{"compound": "orthorhombic AgIn₈Ga₂", "space_group": "Immm", "method": "r2SCAN", "avg. Bader vol. (Ag) [Å3]": 22.2, "avg. Bader vol. (In) [Å3]": 25.2, "avg. Bader vol. (Ga) [Å3]": 21.7}
{"compound": "Sr2Ca6Rh", "space_group": "Fm-3m", "method": "r2SCAN", "avg. Bader vol. (Sr) [Å3]": 36.3, "avg. Bader vol. (Ca) [Å3]": 38.1, "avg. Bader vol. (Rh) [Å3]": 70.0}
{"compound": "hexagonal TmV₆Sn₆", "space_group": "P6/mmm", "method": "r2SCAN", "avg. Bader vol. (Tm) [Å3]": 15.8, "avg. Bader vol. (V) [Å3]": 12.9, "avg. Bader vol. (Sn) [Å3]": 24.1}
{"compound": "monoclinic Sr₇Mn₄O₁₂", "space_group": "P2₁/c", "method": "r²SCAN+U", "avg. Bader vol. (Sr) [Å3]": 16.5, "avg. Bader vol. (Mn) [Å3]": 11.7, "avg. Bader vol. (O) [Å3]": 14.5}
{"compound": "cubic Th₃As₄", "space_group": "I-43d", "method": "r²SCAN+rVV10", "avg. Bader vol. (Th) [Å3]": 22.1, "avg. Bader vol. (As) [Å3]": 27.1}
{"compound": "orthorhombic C₅H₇Cl₂N₅O", "space_group": "Pnma", "method": "r²SCAN+rVV10", "avg. Bader vol. (C) [Å3]": 6.4, "avg. Bader vol. (H) [Å3]": 2.9, "avg. Bader vol. (O) [Å3]": 18.2, "avg. Bader vol. (N) [Å3]": 14.5, "avg. Bader vol. (Cl) [Å3]": 33.5}
{"compound": "Sr2Ag3In2", "space_group": "Cmcm", "method": "r2SCAN", "avg. Bader vol. (Sr) [Å3]": 21.1, "avg. Bader vol. (Ag) [Å3]": 29.8, "avg. Bader vol. (In) [Å3]": 27.4}
{"compound": "Ca4Ag2AuIn", "space_group": "R-3m", "method": "r2SCAN", "avg. Bader vol. (Ca) [Å3]": 14.8, "avg. Bader vol. (Ag) [Å3]": 33.4, "avg. Bader vol. (Au) [Å3]": 37.6, "avg. Bader vol. (In) [Å3]": 39.0}
{"compound": "hexagonal CaPd₃Au₂", "space_group": "P6/mmm", "method": "r2SCAN", "avg. Bader vol. (Ca) [Å3]": 14.1, "avg. Bader vol. (Pd) [Å3]": 19.3, "avg. Bader vol. (Au) [Å3]": 20.9}
{"compound": "hexagonal CsPuO₂(CO₃)", "space_group": "P6₃/mmc", "method": "r²SCAN+U", "avg. Bader vol. (Cs) [Å3]": 35.2, "avg. Bader vol. (Pu) [Å3]": 15.5, "avg. Bader vol. (C) [Å3]": 3.5, "avg. Bader vol. (O) [Å3]": 16.1}
{"compound": "orthorhombic LaAu₂As₂", "space_group": "Cmcm", "method": "r2SCAN", "avg. Bader vol. (La) [Å3]": 21.1, "avg. Bader vol. (Au) [Å3]": 19.1, "avg. Bader vol. (As) [Å3]": 24.2}
{"compound": "monoclinic Cs₂PtH₄F₁₀", "space_group": "P2₁/c", "method": "r2SCAN", "avg. Bader vol. (Cs) [Å3]": 34.7, "avg. Bader vol. (Pt) [Å3]": 12.2, "avg. Bader vol. (H) [Å3]": 1.0, "avg. Bader vol. (F) [Å3]": 16.5}
{"compound": "triclinic AmSe₂At₂", "space_group": "P-1", "method": "r²SCAN+rVV10", "avg. Bader vol. (Am) [Å3]": 21.3, "avg. Bader vol. (Se) [Å3]": 31.2, "avg. Bader vol. (At) [Å3]": 48.1}
{"compound": "orthorhombic Y₃BS₆", "space_group": "Cmc2₁", "method": "r2SCAN", "avg. Bader vol. (Y) [Å3]": 14.7, "avg. Bader vol. (B) [Å3]": 4.2, "avg. Bader vol. (S) [Å3]": 27.9}
{"compound": "orthorhombic cesium tin iodide", "space_group": "Pnma", "method": "r²SCAN+rVV10", "avg. Bader vol. (Cs) [Å3]": 41.5, "avg. Bader vol. (Sn) [Å3]": 24.5, "avg. Bader vol. (I) [Å3]": 52.9}
{"compound": "tetragonal Sr₂MnPd₃Sn₄", "space_group": "P-4m2", "method": "r2SCAN", "avg. Bader vol. (Sr) [Å3]": 19.8, "avg. Bader vol. (Mn) [Å3]": 17.1, "avg. Bader vol. (Pd) [Å3]": 24.8, "avg. Bader vol. (Sn) [Å3]": 26.1}